Relaxed structures from a DFT study of SiHI2 adsorbed on Ru/Si-terminated CsCl-type RuSi(110) precovered with 3.1 PF3 per nm²

They can include metastable forms and reference structures, such as a clean host or a free molecule. Learned potentials proposed many of the starting structures, and made any amorphous part.

A slab (F9HI2P3Ru32Si33), relaxed in rev-vdW-DF2 with the first 32 atoms held:
80
Lattice="10.1525 0 0 -3.3842 9.5719 0 0 0 22.5" pbc="T T F"
Ru 0.846 1.196 6
Si 3.384 1.196 6
Ru 5.922 1.196 6
Si 8.46 1.196 6
Si 0 3.59 6
Ru 2.538 3.59 6
Si 5.076 3.59 6
Ru 7.614 3.59 6
Ru -0.846 5.982 6
Si 1.692 5.982 6
Ru 4.23 5.982 6
Si 6.768 5.982 6
Si -1.692 8.375 6
Ru 0.846 8.375 6
Si 3.384 8.375 6
Ru 5.922 8.375 6
Si 0 0 8.072
Ru 2.538 0 8.072
Si 5.076 0 8.072
Ru 7.614 0 8.072
Ru -0.846 2.393 8.072
Si 1.692 2.393 8.072
Ru 4.23 2.393 8.072
Si 6.768 2.393 8.072
Si -1.692 4.786 8.072
Ru 0.846 4.786 8.072
Si 3.384 4.786 8.072
Ru 5.922 4.786 8.072
Ru -2.538 7.179 8.072
Si 0 7.179 8.072
Ru 2.538 7.179 8.072
Si 5.076 7.179 8.072
Ru 0.913 1.152 10.133
Ru 5.956 1.176 10.105
Si 8.465 1.213 10.146
Ru 2.478 3.629 10.137
Ru 7.552 3.635 10.134
Ru -0.788 5.939 10.134
Ru 5.886 8.406 10.103
Si 3.409 1.216 10.166
Si -0.019 3.562 10.157
Si 5.062 3.57 10.164
Si 1.7 5.992 10.207
Ru 4.246 5.965 10.161
Si 6.78 6.005 10.161
Si -1.697 8.356 10.16
Ru 0.828 8.384 10.164
Si 3.371 8.365 10.204
Ru 4.232 2.411 12.099
Ru 9.296 2.364 12.073
Ru -2.532 7.194 12.085
Si 5.085 0.048 12.225
Ru 7.605 0.011 12.231
Si 1.708 2.38 12.205
Si 3.384 4.769 12.239
Si 8.455 4.797 12.201
Si -0.014 7.162 12.233
Ru 2.539 7.164 12.229
Si 5.114 7.209 12.187
Si 6.747 9.548 12.234
Si 6.752 2.374 12.276
Ru 0.803 4.739 12.345
Ru 5.936 4.805 12.349
Ru -0.826 9.565 12.351
P 0.663 4.394 14.542
P 2.461 0.039 14.563
P 6.054 4.952 14.554
Si 4.384 9.371 14.595
I 2.692 7.411 15.013
F -0.218 3.186 15.05
F 1.221 0.711 15.279
F 7.379 4.505 15.287
F 5.96 6.366 15.257
H 5.592 8.796 15.258
F 3.584 0.785 15.376
F 1.957 4.058 15.387
F -0.937 8.261 15.38
F 5.013 4.199 15.464
F 0.06 5.493 15.503
I 7.01 1.393 16.331

A slab (F9HI2P3Ru32Si33), relaxed in rev-vdW-DF2 with the first 32 atoms held:
80
Lattice="10.1525 0 0 -3.3842 9.5719 0 0 0 22.5" pbc="T T F"
Ru 0.846 1.196 6
Si 3.384 1.196 6
Ru 5.922 1.196 6
Si 8.46 1.196 6
Si 0 3.59 6
Ru 2.538 3.59 6
Si 5.076 3.59 6
Ru 7.614 3.59 6
Ru -0.846 5.982 6
Si 1.692 5.982 6
Ru 4.23 5.982 6
Si 6.768 5.982 6
Si -1.692 8.375 6
Ru 0.846 8.375 6
Si 3.384 8.375 6
Ru 5.922 8.375 6
Si 0 0 8.072
Ru 2.538 0 8.072
Si 5.076 0 8.072
Ru 7.614 0 8.072
Ru -0.846 2.393 8.072
Si 1.692 2.393 8.072
Ru 4.23 2.393 8.072
Si 6.768 2.393 8.072
Si -1.692 4.786 8.072
Ru 0.846 4.786 8.072
Si 3.384 4.786 8.072
Ru 5.922 4.786 8.072
Ru -2.538 7.179 8.072
Si 0 7.179 8.072
Ru 2.538 7.179 8.072
Si 5.076 7.179 8.072
Ru 0.906 1.157 10.137
Ru 5.984 1.151 10.134
Ru 2.471 3.634 10.133
Si 5.072 3.573 10.147
Ru 7.581 3.61 10.105
Ru 4.267 5.952 10.103
Ru 0.788 8.419 10.134
Si 3.402 1.224 10.157
Si 8.475 1.216 10.164
Si -0.024 3.57 10.166
Ru -0.828 5.974 10.164
Si 1.698 6.002 10.16
Si 6.782 5.992 10.204
Si -1.7 8.366 10.206
Si 3.372 8.353 10.161
Ru 5.906 8.393 10.161
Ru 4.242 2.421 12.073
Ru 9.304 2.375 12.098
Ru 2.532 7.165 12.085
Si 0 0.017 12.239
Si 1.676 2.406 12.205
Si 8.451 4.738 12.226
Si 3.406 4.81 12.233
Ru 5.932 4.775 12.231
Si 5.039 7.149 12.187
Ru -2.538 7.193 12.229
Si 0.014 7.196 12.233
Si 1.697 9.561 12.202
Ru 2.579 0.048 12.345
Si 6.785 2.412 12.276
Ru 4.218 9.553 12.349
Ru 0.827 4.792 12.351
P 2.722 0.392 14.542
P 0.924 4.748 14.563
Si 5.764 4.99 14.595
P 4.098 9.411 14.554
I 7.458 6.948 15.013
F 3.603 1.6 15.05
F 6.158 0.288 15.286
F 2.161 4.069 15.278
H 4.554 5.567 15.252
F 4.193 8 15.261
F 1.429 0.727 15.388
F -0.203 4.007 15.378
F 0.945 6.097 15.38
F 8.523 0.596 15.462
F -0.058 8.865 15.502
I 6.519 3.399 16.336

A slab (F9HI2P3Ru32Si33), relaxed in rev-vdW-DF2 with the first 32 atoms held:
80
Lattice="10.1525 0 0 -3.3842 9.5719 0 0 0 22.5" pbc="T T F"
Ru 0.846 1.196 6
Si 3.384 1.196 6
Ru 5.922 1.196 6
Si 8.46 1.196 6
Si 0 3.59 6
Ru 2.538 3.59 6
Si 5.076 3.59 6
Ru 7.614 3.59 6
Ru -0.846 5.982 6
Si 1.692 5.982 6
Ru 4.23 5.982 6
Si 6.768 5.982 6
Si -1.692 8.375 6
Ru 0.846 8.375 6
Si 3.384 8.375 6
Ru 5.922 8.375 6
Si 0 0 8.072
Ru 2.538 0 8.072
Si 5.076 0 8.072
Ru 7.614 0 8.072
Ru -0.846 2.393 8.072
Si 1.692 2.393 8.072
Ru 4.23 2.393 8.072
Si 6.768 2.393 8.072
Si -1.692 4.786 8.072
Ru 0.846 4.786 8.072
Si 3.384 4.786 8.072
Ru 5.922 4.786 8.072
Ru -2.538 7.179 8.072
Si 0 7.179 8.072
Ru 2.538 7.179 8.072
Si 5.076 7.179 8.072
Ru 0.783 1.247 10.134
Si 3.365 1.188 10.148
Ru 5.848 1.243 10.143
Si 8.434 1.181 10.136
Ru 4.249 5.957 10.133
Ru 0.89 8.348 10.104
Si 3.384 8.368 10.142
Ru 5.965 8.362 10.075
Si -0.01 3.596 10.182
Ru 2.522 3.59 10.201
Si 5.07 3.595 10.186
Ru 7.619 3.575 10.17
Ru -0.818 5.963 10.17
Si 1.715 5.997 10.202
Si 6.797 5.995 10.19
Si -1.677 8.383 10.151
Ru 4.227 9.563 12.045
Ru 2.55 0.013 12.066
Si 5.102 7.231 12.106
Si 0.018 0.001 12.183
Si 1.664 2.392 12.247
Si 6.732 2.415 12.216
Si 8.431 4.749 12.226
Si 3.38 4.753 12.224
Ru -2.53 7.234 12.181
Si 0.027 7.24 12.206
Ru 2.58 7.177 12.198
Si 1.686 9.525 12.221
Ru 5.951 4.837 12.263
Ru 9.267 2.326 12.355
Ru 4.206 2.361 12.374
Ru 0.805 4.817 12.383
P 8.944 1.911 14.516
Si 5.826 5.554 14.485
P 4.137 1.965 14.551
P 0.662 5.066 14.577
F 8.486 0.453 14.943
I 3.685 7.068 14.939
I -2.568 7.395 15.003
F 5.284 1.111 15.239
F 2.921 1.154 15.166
F 0.693 6.507 15.245
F -0.664 4.62 15.326
F 7.826 2.659 15.353
F -0.024 2.018 15.559
F 4.135 3.141 15.608
F 1.67 4.361 15.569
H 5.852 4.869 15.815

A slab (F9HI2P3Ru32Si33), relaxed in rev-vdW-DF2 with the first 32 atoms held:
80
Lattice="10.1525 0 0 -3.3842 9.5719 0 0 0 22.5" pbc="T T F"
Ru 0.846 1.196 6
Si 3.384 1.196 6
Ru 5.922 1.196 6
Si 8.46 1.196 6
Si 0 3.59 6
Ru 2.538 3.59 6
Si 5.076 3.59 6
Ru 7.614 3.59 6
Ru -0.846 5.982 6
Si 1.692 5.982 6
Ru 4.23 5.982 6
Si 6.768 5.982 6
Si -1.692 8.375 6
Ru 0.846 8.375 6
Si 3.384 8.375 6
Ru 5.922 8.375 6
Si 0 0 8.072
Ru 2.538 0 8.072
Si 5.076 0 8.072
Ru 7.614 0 8.072
Ru -0.846 2.393 8.072
Si 1.692 2.393 8.072
Ru 4.23 2.393 8.072
Si 6.768 2.393 8.072
Si -1.692 4.786 8.072
Ru 0.846 4.786 8.072
Si 3.384 4.786 8.072
Ru 5.922 4.786 8.072
Ru -2.538 7.179 8.072
Si 0 7.179 8.072
Ru 2.538 7.179 8.072
Si 5.076 7.179 8.072
Ru 0.811 1.23 10.086
Ru 5.859 1.241 10.146
Si 8.447 1.172 10.141
Ru -0.805 5.957 10.114
Ru 0.916 8.327 10.126
Si -1.695 8.383 10.13
Ru 5.917 8.371 10.061
Si 3.363 1.175 10.165
Si 0.017 3.602 10.195
Ru 2.568 3.573 10.185
Si 5.072 3.593 10.195
Ru 7.578 3.609 10.151
Si 1.688 5.963 10.225
Ru 4.23 5.971 10.186
Si 6.786 6.005 10.173
Si 3.4 8.394 10.15
Ru 7.63 0.011 12.081
Ru -2.518 7.229 12.08
Ru -0.875 9.532 12.059
Si 1.669 2.32 12.202
Si 6.782 2.428 12.24
Ru 9.281 2.366 12.192
Si -1.681 4.808 12.159
Ru 0.836 4.776 12.248
Si 5.107 7.248 12.16
Si 1.673 9.549 12.168
Si 3.4 4.779 12.255
Si -0.015 7.187 12.308
Ru 2.561 7.207 12.345
Si 0.022 0.016 12.363
Ru 4.224 2.358 12.386
Ru 5.965 4.845 12.366
P 6.254 5.351 14.512
P 2.634 7.444 14.545
P 4.177 1.953 14.576
Si 9.222 2.365 14.557
I 0.631 4.382 15.044
F 3.436 0.652 15.076
F 7.717 5.45 15.114
F 5.775 6.756 15.072
F 3.489 8.618 15.163
F 5.539 1.704 15.343
H 8.039 2.765 15.376
F 1.303 7.724 15.352
F 3.166 6.282 15.481
F 3.526 2.944 15.61
F 5.647 4.473 15.672
I 0 0.528 15.96

A slab (F9HI2P3Ru32Si33), relaxed in rev-vdW-DF2 with the first 32 atoms held:
80
Lattice="10.1525 0 0 -3.3842 9.5719 0 0 0 22.5" pbc="T T F"
Ru 0.846 1.196 6
Si 3.384 1.196 6
Ru 5.922 1.196 6
Si 8.46 1.196 6
Si 0 3.59 6
Ru 2.538 3.59 6
Si 5.076 3.59 6
Ru 7.614 3.59 6
Ru -0.846 5.982 6
Si 1.692 5.982 6
Ru 4.23 5.982 6
Si 6.768 5.982 6
Si -1.692 8.375 6
Ru 0.846 8.375 6
Si 3.384 8.375 6
Ru 5.922 8.375 6
Si 0 0 8.072
Ru 2.538 0 8.072
Si 5.076 0 8.072
Ru 7.614 0 8.072
Ru -0.846 2.393 8.072
Si 1.692 2.393 8.072
Ru 4.23 2.393 8.072
Si 6.768 2.393 8.072
Si -1.692 4.786 8.072
Ru 0.846 4.786 8.072
Si 3.384 4.786 8.072
Ru 5.922 4.786 8.072
Ru -2.538 7.179 8.072
Si 0 7.179 8.072
Ru 2.538 7.179 8.072
Si 5.076 7.179 8.072
Ru 0.838 1.2 10.132
Ru 2.614 3.542 10.132
Si 0.019 3.625 10.124
Si 5.092 3.599 10.137
Ru 7.634 3.585 10.075
Ru -0.888 6.032 10.117
Ru 4.148 6.032 10.133
Si 6.758 5.955 10.139
Ru 5.931 8.337 10.148
Si 3.373 1.181 10.225
Ru 5.942 1.185 10.196
Si 8.465 1.205 10.182
Si 1.672 5.981 10.15
Si -1.668 8.389 10.182
Ru 0.857 8.385 10.193
Si 3.389 8.387 10.211
Ru 0.875 4.784 12.065
Ru 5.881 4.8 12.056
Si -3.324 9.45 12.104
Si 1.669 2.442 12.22
Ru 9.248 2.427 12.157
Si 6.771 2.454 12.206
Si -1.663 4.727 12.188
Si 3.379 4.795 12.215
Si 5.079 7.144 12.237
Si 0.01 7.184 12.241
Ru 2.474 0.026 12.259
Si 5.093 0.009 12.284
Ru 4.286 2.38 12.347
Ru -2.489 7.058 12.333
Ru 4.371 9.549 12.315
Ru 2.509 7.211 12.367
H 4.51 9.537 14.058
Si 9.004 1.295 14.161
P 4.28 2.714 14.545
P 7.658 6.653 14.535
P 2.488 7.058 14.583
I 1.41 0.471 14.93
F 7.533 5.151 15.017
F 5.371 3.671 15.163
F 3.044 3.381 15.276
F 1.537 6.011 15.279
F 3.808 6.688 15.368
F -1.211 6.975 15.404
F 2.089 8.318 15.446
F 4.491 1.505 15.54
F 6.558 7.234 15.51
I 8.192 1.789 16.444

A slab (F9P3Ru32Si32), relaxed in rev-vdW-DF2 with the first 32 atoms held:
76
Lattice="10.1525 0 0 -3.3842 9.5719 0 0 0 22.5" pbc="T T F"
Ru 0.846 1.196 6
Si 3.384 1.196 6
Ru 5.922 1.196 6
Si 8.46 1.196 6
Si 0 3.59 6
Ru 2.538 3.59 6
Si 5.076 3.59 6
Ru 7.614 3.59 6
Ru -0.846 5.982 6
Si 1.692 5.982 6
Ru 4.23 5.982 6
Si 6.768 5.982 6
Si -1.692 8.375 6
Ru 0.846 8.375 6
Si 3.384 8.375 6
Ru 5.922 8.375 6
Si 0 0 8.072
Ru 2.538 0 8.072
Si 5.076 0 8.072
Ru 7.614 0 8.072
Ru -0.846 2.393 8.072
Si 1.692 2.393 8.072
Ru 4.23 2.393 8.072
Si 6.768 2.393 8.072
Si -1.692 4.786 8.072
Ru 0.846 4.786 8.072
Si 3.384 4.786 8.072
Ru 5.922 4.786 8.072
Ru -2.538 7.179 8.072
Si 0 7.179 8.072
Ru 2.538 7.179 8.072
Si 5.076 7.179 8.072
Ru 0.906 1.161 10.133
Ru 5.928 1.192 10.09
Ru 2.479 3.631 10.149
Ru 7.563 3.632 10.131
Ru -0.79 5.943 10.147
Ru 4.282 5.938 10.132
Ru 0.788 8.409 10.132
Ru 5.916 8.38 10.088
Si 3.402 1.214 10.165
Si 8.458 1.193 10.166
Si -0.018 3.566 10.175
Si 5.064 3.565 10.167
Si 1.709 6.008 10.177
Si 6.78 6.004 10.165
Si -1.71 8.355 10.166
Si 3.387 8.38 10.167
Ru 7.614 0.003 12.126
Ru 4.227 2.387 12.109
Ru 9.292 2.366 12.091
Ru 2.559 7.201 12.095
Ru 7.602 7.179 12.107
Si 1.675 2.387 12.214
Si 3.389 4.813 12.214
Si 8.46 4.766 12.215
Si 0.025 7.192 12.215
Si 5.106 0.006 12.27
Si 10.126 -0.001 12.27
Si 6.777 2.369 12.272
Ru 5.926 4.778 12.333
Si 5.072 7.211 12.267
Ru -0.846 9.56 12.333
Ru 0.838 4.79 12.364
P -0.892 9.532 14.55
P 0.855 4.756 14.582
P 5.89 4.775 14.551
F 1.901 1.191 15.344
F 5.332 3.505 15.306
F -0.054 3.72 15.346
F 5.064 5.865 15.337
F -1.716 8.398 15.278
F 2.202 4.463 15.356
F 7.24 4.926 15.356
F 0.434 6.047 15.389
F 0.445 9.384 15.373
